Calculated properties

NiSi2 (I4/mcm), +2.4% biaxial strain in the (001) plane, other dimensions held by MACE-MPA-0 (machine-learned potential) → elastic strain energy 18.56 meV atom⁻¹, average in-plane normal stress (+ tensile, − compressive) 9.321 GPa
Al3PAs2 (P3m1), biaxially strained by +1% in the (0001) plane by PBEsol (remark: without LO-TO splitting) → maximum zone-center phonon frequency (no LO-TO splitting) 422 cm⁻¹